{"compound": "antiperovskite Na3OCl", "system": "neutral Va_{Na} center, supercell of 35 atoms", "method": "DFT-r2SCAN", "net spin moment of the cell [μB]": 1, "largest spin moment on one atom [μB]": 0.308}
{"compound": "Ba3ZrTi2O9", "space_group": "Cmm2", "system": "N_{O} center (next to 2 Ti), on 1 of 18 sublattice sites", "method": "optB88-vdW", "net spin moment of the cell [μB]": 1, "largest spin moment on one atom [μB]": 0.630}
{"compound": "Hf3Si3N8", "space_group": "R3", "system": "neutral H interstitial, 28-atom cell", "method": "DFT-r2SCAN", "remark": "doubtful: the moment doesn't fit the electron count, so bands are partly filled on this k-mesh", "net spin moment of the cell [μB]": 0.556, "largest spin moment on one atom [μB]": 0.097}
{"compound": "GeBiInTe4", "system": "Pb_{Bi} center in a sheet, biaxially strained in plane by +1%, doped at 1 in 4", "method": "DFT (LDA)", "remark": "doubtful: the moment doesn't fit the electron count, so bands are partly filled on this k-mesh", "net spin moment of the cell [μB]": 0.531, "largest spin moment on one atom [μB]": 0.030}
{"compound": "β-silicon nitride", "system": "neutral H_{i} center, supercell of 28 atoms", "method": "DFT-PBE", "remark": "doubtful", "net spin moment of the cell [μB]": 1.001}
{"compound": "MoSeTe", "space_group": "P-6m2", "system": "neutral Mo_{Te} center, supercell of 24 atoms", "method": "DFT-PBE", "remark": "doubtful", "net spin moment of the cell [μB]": 0.251, "largest spin moment on one atom [μB]": 0.170}
{"compound": "Mo2S2SeTe", "space_group": "P3m1", "system": "neutral Va_{Mo} center (next to 6 S), supercell of 24 atoms", "method": "PBE+D3(BJ)", "remark": "doubtful: the moment doesn't fit the electron count, so bands are partly filled on this k-mesh", "net spin moment of the cell [μB]": 1.486, "largest spin moment on one atom [μB]": 0.247}
{"compound": "In2Ga2PAs3", "space_group": "R3m", "system": "neutral Va_{As} center (next to 4 Ga), supercell of 32 atoms", "method": "DFT-r2SCAN", "remark": "doubtful", "net spin moment of the cell [μB]": 0.330, "largest spin moment on one atom [μB]": 0.034}